Computed values

## non-crystalline InGaZnO₄, O atom (bonded to 1 In, 1 Ga and 2 Zn; 3.89 Å from the defect) at interstitial H (charge -1; as a hydroxyl; nearest metals Ga at 2.5 Å, Ga at 2.7 Å, In at 2.8 Å, Ga at 3.2 Å and Zn at 3.2 Å)
DFT-r2SCAN results
remark: not checked against measurements; a learned potential made the glass; it may ionize in a larger cell; metals trap two of the electrons, and in HSE06 such forms are almost never as stable as charge +1; includes a lasting rearrangement of the glass; without the cell's charged background, about 0.2 eV higher per unit of positive charge; with the core hole its sign may differ
initial-state O 1s binding-energy shift (relative to its element's mean in the defect-free film): 0.16 eV
initial-state O 1s binding-energy shift (relative to the same atom without the defect): -0.05 eV

## non-crystalline Ga₂O₃, O atom (bonded to 4 Ga; 2.52 Å from the defect) at interstitial H (charge -1; as a hydroxyl; nearest metals Ga at 2.4 Å, Ga at 2.6 Å, Ga at 2.7 Å, Ga at 2.8 Å and Ga at 2.9 Å)
DFT-r2SCAN results
remark: not checked against measurements; a learned potential made the glass; metals trap two of the electrons, and in HSE06 such forms are almost never as stable as charge +1; includes a lasting rearrangement of the glass; without the cell's charged background, about 0.2 eV higher per unit of positive charge; with the core hole its sign may differ
initial-state O 1s binding-energy shift (relative to its element's mean in the defect-free film): 0.18 eV
initial-state O 1s binding-energy shift (relative to the same atom without the defect): 0.37 eV

## amorphous In-Ga-Zn oxide (In:Ga:Zn = 4:2:3), O atom (bonded to 3 In; 2.68 Å from the defect) at interstitial H (charge -1; as H on metal; nearest metals Zn at 1.6 Å, Zn at 2.0 Å, Ga at 2.5 Å, In at 3.2 Å and In at 3.2 Å)
DFT-r2SCAN results
remark: not checked against measurements; a learned potential made the glass; usually not the lowest form at this charge; without the cell's charged background, about 0.2 eV higher per unit of positive charge; with the core hole its sign may differ
initial-state O 1s binding-energy shift (relative to its element's mean in the defect-free film): -0.12 eV
initial-state O 1s binding-energy shift (relative to the same atom without the defect): -0.04 eV

## amorphous In-Ga-Zn-O (In:Ga:Zn = 2:1:1), O atom (bonded to 3 In and 1 Ga; 3.89 Å from the defect) at interstitial H (charge +1; as a hydroxyl; nearest metals In at 2.6 Å, Ga at 2.6 Å, In at 2.6 Å, Ga at 2.6 Å and In at 2.9 Å)
DFT-r2SCAN results
remark: not checked against measurements; a learned potential made the glass; includes a lasting rearrangement of the glass; without the cell's charged background, about 0.2 eV higher per unit of positive charge; with the core hole its sign may differ
initial-state O 1s binding-energy shift (relative to its element's mean in the defect-free film): -0.23 eV
initial-state O 1s binding-energy shift (relative to the same atom without the defect): -0.02 eV

## amorphous In-Ga-Zn-O (In:Ga:Zn = 3:1:1), O atom (bonded to 2 In and 1 Ga; 3.14 Å from the defect) at interstitial H (charge +1; as a hydroxyl; nearest metals Ga at 2.6 Å, In at 2.6 Å, In at 2.6 Å, In at 3.0 Å and Zn at 3.2 Å)
DFT-r2SCAN results
remark: not checked against measurements; a learned potential made the glass; without the cell's charged background, about 0.2 eV higher per unit of positive charge; with the core hole its sign may differ
initial-state O 1s binding-energy shift (relative to its element's mean in the defect-free film): -0.27 eV
initial-state O 1s binding-energy shift (relative to the same atom without the defect): 0.19 eV

## amorphous oxide of In and Zn in the atomic ratio 1:1, O atom (of a hydroxyl; neighbours Zn at 2.04 Å (which has 4 O), Zn at 2.12 Å (4 O), Zn at 2.21 Å (5 O); H at 0.972 Å; 0.97 Å from the defect) at interstitial H (charge -1; as a hydroxyl; nearest metals Zn at 2.4 Å, Zn at 2.6 Å, Zn at 2.7 Å, Zn at 2.7 Å and Zn at 2.9 Å)
DFT-r2SCAN results
remark: not checked against measurements; a learned potential made the glass; it may ionize in a larger cell; metals trap two of the electrons, and in HSE06 such forms are almost never as stable as charge +1; includes a lasting rearrangement of the glass; without the cell's charged background, about 0.2 eV higher per unit of positive charge; with the core hole its sign may differ
initial-state O 1s binding-energy shift (relative to its element's mean in the defect-free film): 1.02 eV
initial-state O 1s binding-energy shift (relative to the same atom without the defect): 1.36 eV

## amorphous In-Ga-Zn-O (In:Ga:Zn = 1:1:2), O atom (bonded to 1 In and 3 Zn; 3.71 Å from the defect) at an O vacancy holding one H (charge -1; as H on metal; the missing O was bonded to 1 In, 1 Ga and 2 Zn; nearest metals Zn at 2.0 Å, Ga at 2.0 Å, In at 2.1 Å, Zn at 2.3 Å and Zn at 3.4 Å)
DFT-r2SCAN results
remark: not checked against measurements; a learned potential made the glass; it may ionize in a larger cell; metals trap two of the electrons, and in HSE06 such forms are almost never as stable as charge +1; without the cell's charged background, about 0.2 eV higher per unit of positive charge; with the core hole its sign may differ
initial-state O 1s binding-energy shift (relative to its element's mean in the defect-free film): -0.65 eV
initial-state O 1s binding-energy shift (relative to the same atom without the defect): -0.36 eV

## amorphous In-Ga-Zn-O (In:Ga:Zn = 3:1:2), O atom (bonded to 3 In and 1 Ga; 3.48 Å from the defect) at interstitial H (charge -1; as a hydroxyl; nearest metals Zn at 2.2 Å, In at 2.5 Å, In at 2.7 Å, Ga at 3.3 Å and Ga at 3.3 Å)
DFT-r2SCAN results
remark: not checked against measurements; a learned potential made the glass; the structure isn't a minimum in HSE06; it may ionize in a larger cell; metals trap two of the electrons, and in HSE06 such forms are almost never as stable as charge +1; includes a lasting rearrangement of the glass; without the cell's charged background, about 0.2 eV higher per unit of positive charge; with the core hole its sign may differ
initial-state O 1s binding-energy shift (relative to its element's mean in the defect-free film): 0.55 eV
initial-state O 1s binding-energy shift (relative to the same atom without the defect): 0.30 eV

## amorphous oxide of In and Ga in the atomic ratio 1:5, O atom (bonded to 1 In and 2 Ga; 3.70 Å from the defect) at an O vacancy holding one H (charge +1; as H on metal; the missing O was bonded to 1 In and 3 Ga; nearest metals Ga at 2.0 Å, In at 2.3 Å, Ga at 2.4 Å, Ga at 2.9 Å and In at 3.6 Å)
DFT-r2SCAN results
remark: not checked against measurements; a learned potential made the glass; without the cell's charged background, about 0.2 eV higher per unit of positive charge; with the core hole its sign may differ
initial-state O 1s binding-energy shift (relative to its element's mean in the defect-free film): 0.64 eV
initial-state O 1s binding-energy shift (relative to the same atom without the defect): 0.02 eV

## amorphous In-Ga-Zn-O (In:Ga:Zn = 1:2:1), O atom (bonded to 1 In, 1 Ga and 1 Zn; 2.87 Å from the defect) at an O vacancy holding one H (charge -1; as H on metal; the missing O was bonded to 1 In and 2 Ga; nearest metals In at 1.6 Å, Ga at 1.7 Å, Ga at 2.0 Å, Zn at 3.4 Å and In at 3.8 Å)
DFT-r2SCAN results
remark: not checked against measurements; a learned potential made the glass; metals trap two of the electrons, and in HSE06 such forms are almost never as stable as charge +1; without the cell's charged background, about 0.2 eV higher per unit of positive charge; with the core hole its sign may differ
initial-state O 1s binding-energy shift (relative to its element's mean in the defect-free film): -0.39 eV
initial-state O 1s binding-energy shift (relative to the same atom without the defect): 0.25 eV

## amorphous In-Ga-Zn-O (In:Ga:Zn = 2:2:1), O atom (bonded to 2 In and 2 Ga; to 1 In, 2 Ga and 1 Zn without the defect; 3.96 Å from the defect) at interstitial H (charge -1; as H on metal; nearest metals Zn at 1.6 Å, In at 2.3 Å, In at 2.6 Å, Ga at 3.4 Å and In at 3.6 Å)
DFT-r2SCAN results
remark: not checked against measurements; a learned potential made the glass; usually not the lowest form at this charge; without the cell's charged background, about 0.2 eV higher per unit of positive charge; with the core hole its sign may differ
initial-state O 1s binding-energy shift (relative to its element's mean in the defect-free film): 0.05 eV
initial-state O 1s binding-energy shift (relative to the same atom without the defect): -0.16 eV

## amorphous In-Ga-Zn-O (In:Ga:Zn = 1:3:2), O atom (bonded to 3 Ga; to 1 In and 2 Ga without the defect; 3.34 Å from the defect) at an O vacancy (charge 0; the missing O was bonded to 3 In and 1 Ga; nearest metals Ga at 1.7 Å, In at 2.2 Å, In at 2.5 Å, In at 2.6 Å and Zn at 3.1 Å)
DFT-r2SCAN results
remark: not checked against measurements; a learned potential made the glass; with the core hole its sign may differ
initial-state O 1s binding-energy shift (relative to its element's mean in the defect-free film): -0.11 eV
initial-state O 1s binding-energy shift (relative to the same atom without the defect): -0.11 eV